Relaxed structures from a DFT study of interstitial H near the interface of Al2O3 on Al0.25Ga0.75N(0001)

They can include metastable forms and reference structures, such as a clean host or a free molecule. Learned potentials proposed many of the starting structures, and made any amorphous part.

A periodic cell (Al71Ga56H5N75O79, charge +1), relaxed in r2SCAN:
286
Lattice="11.4785 0 0 -0.4415 11.47 0 -0.3357 -0.4538 23.5157" pbc="T T T"
N 5.591 3.19 0.029
N 2.55 3.994 0.093
N 10.971 4.798 0.133
N 7.874 5.504 0.078
N 0.807 10.097 0.059
N 0.365 1.687 0.199
N 8.75 2.405 0.171
N 4.719 6.301 0.203
N 6.927 8.601 0.181
N 3.955 9.344 0.243
N 6.545 0.175 0.31
N 1.747 7.087 0.271
N 10.055 7.849 0.326
N 9.12 10.926 0.326
Al 5.185 1.462 0.726
Ga 2.181 2.186 0.73
Ga 7.381 3.73 0.705
Ga 10.495 3.01 0.775
Ga 4.329 4.48 0.769
Ga 1.244 5.26 0.807
Ga 9.593 6.011 0.829
Ga 6.553 6.771 0.783
Al 3.495 7.587 0.845
Ga 2.569 10.63 0.758
Ga 10.96 11.343 0.81
Al 8.294 0.724 0.887
Ga 0.366 8.358 0.857
Ga 8.675 9.096 0.901
Al 5.673 9.846 0.858
N 5.172 1.401 2.661
N 2.156 2.174 2.695
N 10.522 2.975 2.717
N 7.4 3.73 2.688
N 4.318 4.494 2.719
N 6.526 6.802 2.733
N 3.401 7.567 2.728
N 5.662 9.898 2.741
N 2.555 10.677 2.713
N 10.95 11.375 2.749
N 8.242 0.687 2.761
N 1.25 5.307 2.753
N 9.619 6.018 2.773
N 0.399 8.31 2.792
N 8.727 9.094 2.814
Al 6.503 0.188 3.339
Al 3.446 0.938 3.336
Ga 5.64 3.198 3.323
Ga 2.553 3.979 3.348
Ga 3.872 9.37 3.347
Ga 0.369 1.699 3.36
Ga 8.738 2.478 3.36
Ga 10.959 4.752 3.387
Ga 7.835 5.509 3.363
Ga 4.754 6.29 3.351
Al 1.688 7.05 3.376
Ga 10.073 7.814 3.387
Ga 6.953 8.585 3.405
Ga 0.811 10.12 3.396
Ga 9.165 10.894 3.395
N 6.517 0.182 5.237
N 3.404 0.899 5.249
N 0.312 1.724 5.313
N 8.781 2.479 5.314
N 5.642 3.217 5.276
N 2.543 3.978 5.296
N 10.929 4.708 5.342
N 7.809 5.547 5.312
N 4.793 6.316 5.306
N 1.665 7.037 5.272
N 10.034 7.842 5.333
N 3.837 9.389 5.296
N 0.826 10.129 5.339
N 9.17 10.84 5.344
N 6.986 8.563 5.354
Ga 8.281 0.682 5.922
Ga 5.173 1.433 5.901
Ga 2.098 2.193 5.945
Al 10.502 2.959 5.947
Ga 7.411 3.736 5.918
Ga 4.318 4.51 5.891
Ga 9.604 6.028 5.918
Al 6.526 6.808 5.909
Ga 3.428 7.583 5.917
Ga 0.347 8.329 5.935
Al 8.732 9.087 5.928
Ga 5.63 9.87 5.913
Al 2.55 10.634 5.922
Ga 11.388 -0.082 5.958
Ga 1.223 5.258 5.951
N 4.264 4.497 7.831
N 6.524 6.806 7.797
N 8.747 9.095 7.822
N 2.565 10.608 7.821
N -0.061 -0.052 7.914
N 8.278 0.705 7.879
N 5.155 1.449 7.851
N 2.054 2.228 7.922
N 10.49 2.904 7.857
N 7.429 3.7 7.87
N 1.246 5.227 7.926
N 9.611 6.013 7.859
N 3.429 7.623 7.872
N 0.344 8.317 7.883
N 5.578 9.875 7.861
Ga 5.619 3.238 8.441
Ga 4.751 6.296 8.419
Ga 6.956 8.617 8.434
Ga 6.495 0.193 8.495
Ga 3.392 0.921 8.505
Al 0.324 1.688 8.534
Al 8.738 2.448 8.457
Al 2.567 3.971 8.476
Ga 10.899 4.72 8.497
Ga 7.834 5.524 8.463
Ga 1.673 7.054 8.504
Ga 10.053 7.793 8.501
Al 3.85 9.38 8.472
Ga 0.807 10.096 8.53
Ga 9.189 10.883 8.486
N 8.756 2.465 10.342
N 4.754 6.271 10.345
N 5.585 3.273 10.383
N 2.639 3.98 10.389
N 7.802 5.535 10.412
N 10.055 7.758 10.45
N 6.928 8.691 10.37
N 3.844 9.416 10.374
N 9.205 10.879 10.43
N 6.447 0.203 10.457
N 3.361 0.89 10.477
N 0.29 1.681 10.486
N 10.862 4.695 10.469
N 1.681 7.029 10.482
N 0.849 10.047 10.497
Ga 7.388 3.716 10.912
Ga 1.218 5.2 10.877
Ga 6.494 6.861 10.949
Ga 8.269 0.677 11.049
Ga 5.116 1.513 11.026
Ga 2.075 2.225 11.043
Al 10.438 2.928 11.024
Al 4.361 4.557 11
Ga 3.482 7.597 10.968
Ga 8.737 9.105 10.982
Al 5.59 9.904 10.978
Ga 0.33 8.262 11.139
Al 2.544 10.607 11.116
Ga -0.073 -0.189 11.163
Ga 9.529 6.008 11.165
H 8.3 0.653 12.577
O 1.129 4.984 12.712
O 6.577 7.32 12.723
O 5.343 9.891 12.724
O 7.304 3.38 12.752
O 4.676 4.735 12.787
O 3.848 7.48 12.779
O 9.041 8.956 12.808
O 4.723 2.011 12.857
O 10.379 2.98 12.852
O 2.587 10.832 12.931
O 1.867 2.408 12.969
O 8.982 6.101 13.002
O 0.22 7.879 13.048
O -0.256 10.687 12.959
Al 8.137 7.644 13.541
Al 5.663 3.378 13.638
Al 0.508 3.527 13.603
Al 8.732 2.867 13.73
Al 5.312 8.271 13.686
Al 3.956 6.041 13.803
Al 0.816 6.371 13.771
Al 4.176 10.7 13.81
Al 10.544 9.186 13.921
Al 3.302 2.136 13.986
Al 1.091 11.175 14.172
O 8.601 1.274 14.557
O -0.391 5.416 14.621
O 2.379 6.148 14.66
O 5.47 0.398 14.83
Al 9.309 5.706 14.785
O 6.937 8.551 14.751
O 0.305 0.85 14.907
O 4.121 3.443 14.923
O 5.078 6.762 14.921
O 4.232 9.288 14.856
O 9.554 7.607 14.978
O 2.994 0.75 15.087
O 6.667 2.913 15.091
O 9.018 3.947 15.054
O 0.727 9.693 15.134
O 9.431 10.182 15.095
Al 10.06 0.436 15.174
O 0.815 3.38 15.34
Al 6.987 1.092 15.417
O 7.5 5.838 15.547
Al 7.962 9.546 15.836
Al 6.487 7.226 16.005
Al 7.483 4.128 16.184
Al -0.138 4.761 16.316
Al 4.465 0.743 16.378
Al 0.383 1.954 16.365
Al 2.339 6.331 16.427
O 7.233 11.029 16.397
Al 4.012 9.006 16.541
O 10.197 1.312 16.687
Al 4.304 3.799 16.652
O 2.495 8.085 16.717
O 9.733 5.707 16.82
Al 0.979 9.114 16.764
O 0.743 6.107 16.939
Al 9.62 7.489 16.884
O 6.099 1.349 17.039
O 7.962 8.184 16.985
O 5.904 4.377 17.246
O 5.293 7.935 17.222
O 3.248 5.094 17.318
O 10.799 8.772 17.286
O 3.924 10.637 17.292
H 2.296 1.437 17.427
O 3.74 2.217 17.352
O -0.189 3.38 17.512
O 1.4 1.076 17.644
O 8.482 3.712 17.675
Al 7.143 0.313 17.928
Al 9.596 2.383 17.942
O 1.576 9.771 18.367
Al 9.088 5.27 18.544
O 8.48 1.114 18.661
O 9.715 7.144 18.867
Al 5.07 7.577 18.948
Al 5.961 4.59 19.046
Al 10.254 9.175 18.968
Al 1.511 -0.143 19.086
O 5.875 10.723 19.08
O -0.638 10.909 19.137
Al 3.557 2.305 19.193
O 2.157 3.508 19.232
Al 2.918 5.225 19.23
O 8.672 10.03 19.211
Al 4.053 10.546 19.192
Al 0.28 3.389 19.318
O 4.667 5.902 19.302
O 3.736 8.71 19.268
O 3.308 0.514 19.399
O 10.621 2.025 19.426
O 10.662 4.854 19.435
O 1.687 6.546 19.381
Al 1.94 8.346 19.535
Al 9.846 0.375 19.555
O 5.012 3.193 19.634
O 7.566 5.159 19.586
Al -0.188 6.573 19.678
Al 7.091 9.624 19.72
O 6.495 8.024 19.802
O 0.116 8.422 19.95
O 1.558 -0.351 21.007
O 0.546 3.549 21.197
O 3.077 5.018 21.151
O 3.949 10.543 21.154
O 9.339 0.532 21.292
O 6.767 1.949 21.278
O 3.418 2.191 21.284
O 2.042 8.587 21.349
O 10.806 6.274 21.444
Al 5.351 2.886 21.533
O 8.96 3.77 21.47
O 5.839 4.713 21.478
Al 7.627 5.073 21.54
O 7.223 9.699 21.491
Al 3.148 0.353 21.572
O 8.024 6.865 21.609
O 4.821 7.566 21.588
O 10.019 9.198 21.613
Al 0.461 9.507 21.633
Al 2.239 3.56 21.734
Al 8.387 2.034 21.798
Al 10.605 4.468 21.755
Al 6.626 8.007 21.755
Al 4.481 5.821 21.856
Al 3.668 8.927 21.895
Al 9.636 7.462 22.017
Al 8.747 10.399 22.025
H 0.012 1.209 22.693
H 6.253 -0.291 22.801
H 1.374 6.659 22.766
N 3.161 0.451 23.513

A periodic cell (Al71Ga56H5N75O79, charge -1), relaxed in r2SCAN:
286
Lattice="11.4785 0 0 -0.4415 11.47 0 -0.3357 -0.4538 23.5157" pbc="T T T"
N 3.502 0.897 0.017
N 5.586 3.18 0.046
N 8.732 2.398 0.15
N 2.54 4.003 0.1
N 10.965 4.785 0.055
N 7.857 5.495 0.07
N 0.803 10.096 0.069
N 0.364 1.681 0.189
N 4.726 6.294 0.221
N 6.936 8.592 0.187
N 6.542 0.167 0.314
N 1.747 7.085 0.272
N 10.057 7.837 0.317
N 3.96 9.334 0.254
N 9.114 10.92 0.329
Al 5.182 1.462 0.724
Ga 2.186 2.187 0.706
Ga 10.488 3.014 0.722
Ga 7.36 3.721 0.679
Ga 2.572 10.629 0.746
Ga 4.325 4.466 0.759
Ga 1.221 5.253 0.769
Ga 9.598 5.987 0.777
Ga 6.556 6.763 0.78
Al 3.495 7.578 0.841
Ga 0.365 8.354 0.842
Ga 10.958 11.342 0.796
Al 8.29 0.722 0.875
Ga 8.683 9.085 0.89
Al 5.677 9.837 0.851
N 5.174 1.395 2.671
N 2.155 2.173 2.69
N 10.519 2.973 2.688
N 7.401 3.728 2.685
N 4.317 4.492 2.724
N 1.241 5.306 2.737
N 9.62 6.011 2.746
N 6.529 6.8 2.738
N 3.401 7.563 2.73
N 5.665 9.896 2.742
N 2.555 10.673 2.715
N 10.949 11.376 2.744
N 8.241 0.685 2.756
N 0.398 8.309 2.787
N 8.73 9.09 2.811
Al 6.504 0.187 3.334
Al 3.444 0.937 3.325
Ga 0.367 1.703 3.339
Ga 8.74 2.479 3.341
Ga 5.641 3.197 3.312
Ga 2.547 3.98 3.328
Ga 7.841 5.503 3.345
Ga 4.755 6.285 3.342
Ga 3.872 9.369 3.337
Ga 10.955 4.747 3.363
Al 1.684 7.045 3.361
Ga 10.074 7.803 3.367
Ga 6.956 8.582 3.396
Ga 0.81 10.119 3.383
Ga 9.166 10.893 3.381
N 6.52 0.182 5.236
N 3.405 0.901 5.246
N 0.312 1.726 5.303
N 8.785 2.48 5.305
N 5.645 3.217 5.274
N 2.543 3.98 5.286
N 10.929 4.707 5.328
N 7.814 5.547 5.303
N 4.796 6.317 5.303
N 1.666 7.036 5.262
N 10.035 7.839 5.322
N 3.84 9.391 5.292
N 0.826 10.13 5.333
N 9.171 10.842 5.337
N 6.989 8.565 5.35
Ga 11.389 -0.078 5.949
Ga 8.285 0.685 5.916
Ga 5.175 1.434 5.895
Ga 2.097 2.196 5.934
Al 10.505 2.962 5.938
Ga 7.416 3.737 5.908
Ga 4.319 4.51 5.88
Ga 1.222 5.257 5.94
Ga 9.608 6.026 5.91
Al 6.532 6.808 5.9
Ga 3.43 7.584 5.905
Ga 0.348 8.328 5.924
Al 8.735 9.088 5.918
Ga 5.633 9.871 5.908
Al 2.551 10.636 5.914
N 5.158 1.451 7.847
N 10.496 2.911 7.85
N 4.267 4.501 7.823
N 6.534 6.81 7.789
N 8.752 9.101 7.813
N 2.567 10.612 7.815
N -0.06 -0.046 7.908
N 8.282 0.712 7.877
N 2.056 2.234 7.914
N 7.437 3.704 7.864
N 1.25 5.229 7.915
N 9.618 6.013 7.853
N 3.433 7.628 7.859
N 0.347 8.318 7.873
N 5.584 9.881 7.857
Ga 5.625 3.243 8.435
Ga 4.758 6.304 8.408
Ga 6.963 8.622 8.433
Ga 6.499 0.199 8.499
Ga 3.392 0.927 8.505
Al 0.327 1.695 8.533
Al 8.748 2.454 8.458
Al 2.57 3.976 8.474
Ga 10.908 4.724 8.505
Ga 7.842 5.527 8.463
Ga 1.679 7.055 8.498
Ga 10.055 7.796 8.495
Al 3.854 9.383 8.465
Ga 0.807 10.098 8.524
Ga 9.191 10.887 8.489
N 8.773 2.475 10.342
N 4.766 6.285 10.327
N 5.596 3.281 10.371
N 2.648 3.988 10.383
N 7.813 5.54 10.412
N 10.053 7.762 10.437
N 6.935 8.702 10.366
N 3.85 9.422 10.363
N 9.203 10.887 10.431
N 6.454 0.214 10.464
N 3.359 0.898 10.474
N 0.294 1.692 10.478
N 10.876 4.703 10.478
N 1.693 7.032 10.466
N 0.847 10.05 10.484
Ga 7.399 3.721 10.916
Ga 1.234 5.208 10.902
Ga 5.112 1.526 11.032
Al 10.454 2.937 11.049
Al 4.374 4.572 10.989
Ga 6.503 6.868 10.954
Ga 3.49 7.603 10.971
Ga 8.745 9.11 11.001
Al 5.593 9.911 10.982
Ga 8.278 0.691 11.058
Ga 2.073 2.238 11.062
Ga 0.333 8.259 11.128
Al 2.543 10.607 11.111
Ga -0.07 -0.175 11.167
Ga 9.54 6.016 11.18
H 8.326 0.704 12.593
O 7.314 3.368 12.746
O 1.179 4.998 12.733
O 6.608 7.336 12.718
O 5.345 9.894 12.722
O 4.703 2.055 12.839
O 4.713 4.782 12.751
O 3.865 7.476 12.772
O 9.067 8.951 12.817
O 10.39 2.985 12.87
O -0.272 10.744 12.946
O 2.588 10.798 12.905
O 1.848 2.443 12.97
O 9.008 6.095 13.011
O 0.203 7.841 12.993
Al 5.662 3.407 13.627
Al 8.168 7.637 13.562
Al 8.738 2.844 13.745
Al 0.499 3.57 13.695
Al 5.329 8.272 13.692
Al 3.948 6.041 13.823
Al 0.817 6.383 13.787
Al 4.162 10.707 13.814
Al 3.283 2.19 13.983
Al 10.588 9.183 13.955
Al 1.076 11.167 14.188
O 8.639 1.281 14.636
O -0.359 5.317 14.599
O 2.37 6.236 14.686
O 5.475 0.413 14.801
O 4.105 3.565 14.845
Al 9.332 5.692 14.819
O 6.967 8.548 14.752
O 5.1 6.769 14.905
O 4.246 9.288 14.851
O 3.022 0.743 15.005
O 0.354 0.866 14.978
O 9.003 3.94 15.049
O 9.627 7.589 14.981
O 0.665 9.591 14.996
O 6.649 2.913 15.076
O 9.436 10.195 15.106
Al 10.12 0.445 15.257
Al 6.981 1.084 15.433
O 0.891 3.343 15.427
O 7.507 5.844 15.508
Al 7.982 9.544 15.856
Al 6.508 7.23 16.007
Al 7.465 4.136 16.168
Al -0.112 4.722 16.342
Al 4.424 0.777 16.354
O 7.187 10.996 16.397
Al 2.279 6.472 16.462
Al 3.997 9.032 16.54
Al 0.523 1.893 16.573
Al 4.272 3.909 16.591
O 2.426 8.232 16.744
O 10.29 1.221 16.814
O 9.73 5.684 16.794
Al 0.973 9.499 16.797
O 0.697 6.119 16.942
Al 9.71 7.488 16.913
H 0.986 11.136 16.867
O 6.071 1.344 17.026
O 8.011 8.158 16.971
O 3.724 2.304 17.161
O 5.889 4.423 17.208
O 5.296 7.951 17.207
O 3.255 5.225 17.279
O 10.844 8.832 17.331
O 3.907 10.662 17.272
O -0.286 3.386 17.52
O 8.441 3.694 17.653
Al 7.062 0.271 17.924
Al 9.544 2.362 17.946
O 1.335 1.585 18.313
Al 9.104 5.225 18.546
O 8.41 1.066 18.625
O 1.697 9.831 18.636
O 9.747 7.081 18.84
Al 3.31 2.297 18.897
Al 5.097 7.567 18.933
Al 5.914 4.538 19.026
Al 10.284 9.218 18.996
Al 1.498 -0.04 19.133
O 5.821 10.67 19.075
O 2.173 3.685 19.243
Al 2.938 5.289 19.243
O 8.663 10.006 19.223
Al 3.952 10.519 19.18
O -0.649 10.931 19.224
Al 0.359 3.165 19.255
O 4.683 5.904 19.31
O 3.77 8.657 19.318
O 1.689 6.576 19.378
Al 9.792 0.376 19.549
O 3.387 0.567 19.457
O 10.424 2.074 19.494
O 4.857 3.176 19.543
O 10.666 4.785 19.514
O 7.54 5.118 19.568
Al 1.946 8.35 19.591
Al -0.169 6.543 19.67
Al 7.069 9.618 19.721
O 6.521 7.997 19.801
O 0.094 8.409 19.989
O 1.554 -0.298 21.077
O 6.71 1.958 21.245
O 0.563 3.41 21.184
O 3.047 5.078 21.203
O 3.934 10.526 21.179
O 9.266 0.509 21.29
O 3.422 2.219 21.41
Al 5.246 2.851 21.424
O 10.828 6.261 21.442
O 2.032 8.571 21.401
Al 3.171 0.388 21.547
O 8.917 3.752 21.465
O 5.806 4.673 21.45
Al 7.599 5.043 21.506
O 7.201 9.682 21.498
Al 10.609 4.417 21.584
O 8.031 6.837 21.605
O 4.841 7.554 21.619
O 10.004 9.193 21.637
Al 0.465 9.534 21.627
Al 2.244 3.568 21.718
Al 6.635 7.984 21.747
Al 8.336 2.026 21.761
Al 4.485 5.812 21.869
Al 3.671 8.916 21.895
Al 9.652 7.442 22
Al 8.727 10.383 22.022
H 0.035 1.203 22.682
H 6.237 -0.299 22.803
H 1.38 6.665 22.767

A periodic cell (Al71Ga56H5N75O79, net moment 1 μB), relaxed in r2SCAN:
286
Lattice="11.4785 0 0 -0.4415 11.47 0 -0.3357 -0.4538 23.5157" pbc="T T T"
N 5.606 3.191 0.022
N 2.563 3.998 0.099
N 10.986 4.801 0.129
N 7.888 5.503 0.072
N 0.825 10.105 0.05
N 0.38 1.69 0.195
N 8.761 2.404 0.166
N 4.734 6.303 0.194
N 6.941 8.601 0.183
N 3.97 9.346 0.241
N 6.559 0.175 0.308
N 1.763 7.09 0.267
N 10.072 7.854 0.324
N 9.136 10.928 0.332
Al 5.196 1.464 0.72
Ga 2.199 2.185 0.727
Ga 7.39 3.729 0.701
Ga 10.509 3.012 0.77
Ga 4.345 4.48 0.767
Ga 1.259 5.263 0.808
Ga 9.608 6.013 0.826
Ga 6.566 6.769 0.783
Al 3.51 7.587 0.841
Ga 2.583 10.637 0.756
Ga 10.98 11.347 0.812
Al 8.306 0.725 0.888
Ga 0.385 8.366 0.852
Ga 8.69 9.097 0.903
Al 5.686 9.847 0.858
N 5.183 1.4 2.659
N 2.168 2.174 2.695
N 10.532 2.974 2.714
N 7.41 3.731 2.686
N 4.33 4.494 2.718
N 6.536 6.802 2.733
N 3.412 7.567 2.725
N 5.673 9.899 2.741
N 2.566 10.678 2.713
N 8.25 0.687 2.762
N 1.26 5.309 2.754
N 9.629 6.019 2.771
N 0.411 8.312 2.79
N 8.737 9.094 2.816
N 10.962 11.376 2.751
Al 6.512 0.188 3.34
Al 3.457 0.937 3.336
Ga 5.65 3.198 3.322
Ga 2.563 3.979 3.347
Ga 3.881 9.371 3.348
Ga 0.38 1.7 3.361
Ga 8.748 2.479 3.359
Ga 10.969 4.751 3.386
Ga 7.845 5.508 3.363
Ga 4.764 6.289 3.353
Al 1.699 7.051 3.376
Ga 10.085 7.814 3.387
Ga 6.962 8.584 3.406
Ga 0.823 10.121 3.398
Ga 9.175 10.895 3.396
N 6.523 0.178 5.24
N 3.413 0.895 5.252
N 0.32 1.721 5.317
N 8.789 2.477 5.316
N 5.65 3.213 5.279
N 2.552 3.975 5.297
N 10.936 4.705 5.344
N 7.815 5.545 5.315
N 4.799 6.315 5.31
N 1.673 7.037 5.273
N 10.042 7.84 5.335
N 3.844 9.388 5.298
N 0.835 10.128 5.344
N 9.176 10.837 5.348
N 6.991 8.561 5.357
Ga 8.286 0.68 5.923
Ga 5.18 1.429 5.906
Ga 2.106 2.19 5.946
Al 10.509 2.956 5.947
Ga 7.418 3.732 5.919
Ga 4.325 4.506 5.893
Ga 9.612 6.025 5.919
Al 6.532 6.805 5.911
Ga 3.435 7.583 5.92
Ga 0.355 8.327 5.937
Al 8.737 9.082 5.927
Ga 5.634 9.868 5.919
Al 2.559 10.633 5.927
Ga -0.084 -0.084 5.961
Ga 1.231 5.255 5.95
N 4.268 4.49 7.837
N 6.527 6.801 7.8
N 8.746 9.088 7.823
N 2.572 10.606 7.831
N -0.058 -0.058 7.924
N 8.277 0.702 7.884
N 5.156 1.444 7.861
N 2.058 2.221 7.93
N 10.493 2.897 7.859
N 7.433 3.694 7.876
N 1.253 5.222 7.928
N 9.616 6.008 7.862
N 3.432 7.627 7.878
N 0.348 8.315 7.89
N 5.578 9.873 7.874
Ga 5.623 3.231 8.447
Ga 4.75 6.294 8.415
Ga 6.955 8.611 8.436
Ga 6.496 0.19 8.506
Ga 3.395 0.918 8.52
Al 0.328 1.685 8.535
Al 8.742 2.443 8.457
Al 2.57 3.964 8.478
Ga 10.906 4.714 8.496
Ga 7.838 5.518 8.463
Ga 1.677 7.05 8.506
Ga 10.056 7.788 8.501
Al 3.851 9.378 8.487
Ga 0.816 10.092 8.534
Ga 9.186 10.875 8.479
N 8.759 2.457 10.346
N 4.748 6.269 10.341
N 5.588 3.261 10.396
N 2.643 3.97 10.392
N 7.803 5.527 10.417
N 6.918 8.681 10.376
N 3.839 9.418 10.404
N 9.192 10.859 10.423
N 6.446 0.199 10.479
N 3.363 0.886 10.508
N 0.29 1.672 10.492
N 10.866 4.686 10.473
N 1.683 7.024 10.487
N 10.054 7.751 10.453
N 0.862 10.044 10.513
Ga 7.392 3.709 10.915
Ga 1.222 5.194 10.873
Ga 6.486 6.848 10.94
Ga 8.273 0.669 11.046
Al 10.442 2.922 11.023
Al 4.363 4.554 10.989
Ga 3.478 7.588 10.983
Ga 8.727 9.086 10.982
Al 5.591 9.899 10.988
Ga -0.089 -0.203 11.127
Ga 5.112 1.511 11.058
Ga 2.072 2.224 11.063
Ga 0.329 8.252 11.139
Al 2.546 10.615 11.148
Ga 9.534 5.997 11.166
H 8.328 0.647 12.574
O 1.153 4.976 12.708
O 6.542 7.28 12.724
O 5.345 9.88 12.742
O 7.305 3.355 12.759
O 4.701 4.738 12.764
O 3.838 7.464 12.802
O 8.987 8.898 12.811
O 4.696 2.015 12.92
O 10.381 2.97 12.853
O -0.332 10.596 12.917
O 1.862 2.415 12.997
O 8.974 6.063 13.012
O 0.199 7.844 13.049
O 2.572 10.89 13.026
Al 8.094 7.577 13.538
Al 5.673 3.393 13.641
Al 0.489 3.55 13.625
Al 8.745 2.848 13.717
Al 5.3 8.238 13.703
Al 3.956 6.003 13.814
Al 0.824 6.352 13.77
Al 4.214 10.686 13.842
Al 10.476 9.087 13.918
Al 3.278 2.239 14.04
Al 0.968 11.064 14.07
O 8.6 1.258 14.551
O -0.377 5.344 14.594
O 2.378 6.141 14.662
Al 9.325 5.677 14.792
O 6.936 8.51 14.752
O 5.436 0.418 14.887
O 0.329 0.811 14.869
O 4.11 3.576 14.91
O 5.074 6.732 14.939
O 4.256 9.282 14.885
O 9.593 7.588 14.974
O 6.635 2.913 15.116
O 9.012 3.917 15.052
O 0.736 9.648 15.111
O 9.434 10.162 15.08
Al 10.076 0.42 15.16
O 2.989 0.889 15.311
O 0.844 3.342 15.349
Al 7.01 1.087 15.425
O 7.52 5.829 15.513
Al 7.977 9.505 15.825
Al 6.492 7.194 16.019
H 2.384 0.962 16.143
Al 7.504 4.121 16.192
Al -0.107 4.732 16.315
Al 0.427 1.915 16.408
Al 2.355 6.346 16.425
O 7.248 10.986 16.379
Al 4.593 0.805 16.509
O 10.207 1.323 16.649
Al 4.365 3.886 16.646
Al 4.038 9.02 16.58
O 2.52 8.093 16.706
Al 0.995 9.106 16.75
O 9.75 5.679 16.794
O 0.747 6.114 16.902
Al 9.65 7.464 16.897
O 7.984 8.146 16.974
O 6.232 1.352 17.08
O 5.316 7.931 17.233
O 3.911 2.309 17.323
O 5.957 4.454 17.262
O 3.278 5.14 17.326
O 10.813 8.77 17.271
O 3.992 10.659 17.321
O 1.49 0.994 17.478
O -0.172 3.37 17.516
O 8.508 3.698 17.68
Al 7.239 0.262 17.938
Al 9.637 2.376 17.936
O 1.599 9.762 18.335
Al 9.113 5.254 18.546
O 8.551 1.096 18.662
O 9.741 7.115 18.839
Al 1.555 -0.084 18.922
Al 10.301 9.203 18.95
Al 5.09 7.583 18.962
Al 3.551 2.315 19.085
Al 5.978 4.598 19.081
O 5.932 10.711 19.094
O -0.593 10.917 19.12
O 2.173 3.525 19.2
Al 2.939 5.234 19.237
O 8.708 10.021 19.197
Al 4.103 10.565 19.225
Al 0.315 3.392 19.318
O 4.684 5.914 19.322
O 3.761 8.728 19.256
O 3.362 0.535 19.379
O 10.671 2.023 19.425
O 10.691 4.851 19.429
O 1.707 6.559 19.363
Al 1.958 8.365 19.524
Al 9.909 0.38 19.571
O 4.996 3.207 19.631
O 7.597 5.154 19.593
Al -0.166 6.575 19.674
Al 7.138 9.603 19.73
O 6.526 8.012 19.806
O 0.132 8.421 19.932
O 1.586 -0.335 20.977
O 0.575 3.558 21.193
O 3.085 5.025 21.151
O 3.976 10.554 21.155
O 9.362 0.533 21.293
O 6.781 1.963 21.261
O 3.432 2.201 21.304
O 2.062 8.599 21.335
O 10.824 6.278 21.435
Al 3.154 0.371 21.549
Al 5.343 2.878 21.512
O 8.985 3.766 21.467
O 5.857 4.717 21.459
Al 7.648 5.071 21.545
O 7.259 9.69 21.495
O 8.049 6.866 21.611
O 4.838 7.576 21.582
O 10.046 9.207 21.608
Al 0.49 9.544 21.616
Al 2.263 3.558 21.743
Al 8.398 2.036 21.795
Al 10.629 4.47 21.753
Al 4.497 5.826 21.846
Al 6.647 8.003 21.766
Al 3.683 8.937 21.897
Al 9.662 7.471 22.016
Al 8.775 10.402 22.034
H 0.032 1.21 22.689
H 6.264 -0.291 22.799
H 1.389 6.661 22.761
N 3.177 0.452 23.506
